Task: estimate the r²SCAN result for Ir3Ga2S2 (R-3m).
Answer: reflectance (450 nm) 44 %, reflectance (550 nm) 47 %, reflectance (633 nm) 55 % and reflectance (650 nm) 55 %

Task: estimate the r²SCAN result for Sc2N (R-3m).
Answer: reflectance (450 nm) 26 %, reflectance (550 nm) 41 %, reflectance (633 nm) 48 % and reflectance (650 nm) 49 %

Task: estimate the r²SCAN result for Mg4RhIrSn2 (P-6m2).
Answer: reflectance (450 nm) 40 %, reflectance (550 nm) 48 %, reflectance (633 nm) 55 % and reflectance (650 nm) 54 %

Task: estimate the r²SCAN result for Sc6ZnAs2 (P-62m).
Answer: reflectance (450 nm) 34 %, reflectance (550 nm) 43 %, reflectance (633 nm) 51 % and reflectance (650 nm) 52 %

Task: estimate the r²SCAN result for TaNb3Mo (P-1).
Answer: reflectance (450 nm) 56 %, reflectance (550 nm) 55 %, reflectance (633 nm) 58 % and reflectance (650 nm) 58 %

Q: What does r²SCAN give for ZrTi2Ni6 (P-1)?
A: The reflectance (450 nm) is 60 %, the reflectance (550 nm) is 51 %, the reflectance (633 nm) is 48 % and the reflectance (650 nm) is 47 %.

Task: estimate the r²SCAN result for Sc3MgRh4 (R-3m).
Answer: reflectance (450 nm) 34 %, reflectance (550 nm) 49 %, reflectance (633 nm) 59 % and reflectance (650 nm) 60 %

Q: What does r²SCAN give for Ni6Ge2As (P-62m)?
A: The reflectance (450 nm) is 47 %, the reflectance (550 nm) is 57 %, the reflectance (633 nm) is 60 % and the reflectance (650 nm) is 61 %.

Task: estimate the r²SCAN result for Pd3Pt2Au4 (C2/m).
Answer: reflectance (450 nm) 58 %, reflectance (550 nm) 62 %, reflectance (633 nm) 66 % and reflectance (650 nm) 67 %

Task: estimate the r²SCAN result for NiZr2Se4 (Cm).
Answer: reflectance (450 nm) 35 %, reflectance (550 nm) 36 %, reflectance (633 nm) 36 % and reflectance (650 nm) 36 %

Task: estimate the r2SCAN+rVV10 result for Y5Bi4Te (Immm).
Answer: reflectance (450 nm) 40 %, reflectance (550 nm) 41 %, reflectance (633 nm) 39 % and reflectance (650 nm) 39 %

Task: estimate the r²SCAN result for PdGa2Al (Cmcm).
Answer: reflectance (450 nm) 70 %, reflectance (550 nm) 67 %, reflectance (633 nm) 64 % and reflectance (650 nm) 64 %

Task: estimate the r²SCAN result for TiTa2Ru3 (P4/mmm).
Answer: reflectance (450 nm) 58 %, reflectance (550 nm) 52 %, reflectance (633 nm) 49 % and reflectance (650 nm) 49 %

Q: What does r2SCAN+U give for Sr3CrTa2O9 (P-3m1)?
A: The reflectance (450 nm) is 10 %, the reflectance (550 nm) is 9 %, the reflectance (633 nm) is 5 % and the reflectance (650 nm) is 5 %.

Task: estimate the r²SCAN result for YScZn6 (P4/mmm).
Answer: reflectance (450 nm) 56 %, reflectance (550 nm) 54 %, reflectance (633 nm) 51 % and reflectance (650 nm) 51 %

Task: estimate the r²SCAN result for V2RuN (R3m).
Answer: reflectance (450 nm) 69 %, reflectance (550 nm) 67 %, reflectance (633 nm) 70 % and reflectance (650 nm) 70 %